DFT results

[TASK] ordered Sc0.5Al0.5N in R-3m, no. 166, at 12 GPa: calculated E_g^dir = 3.422 eV
[RS-DDH] Na4AuBr2Cl in P2/m, no. 10: calculated E_g^dir = 3.845 eV